Within r2SCAN, CaF9Pd3 in Cc is found to have an electron mass in a direction 9° away from the perpendicular to the b–c plane of 3.4 m_e, an electron effective mass along [010] of 7.8 m_e and an electron m* at 9° relative to the c axis of 20 m_e.
Within r2SCAN, BHK2O3 in Pnma is found to have an electron effective mass along [010] of 0.48 m_e, an electron effective mass along a of 0.60 m_e and a c-axis electron effective mass of 0.61 m_e.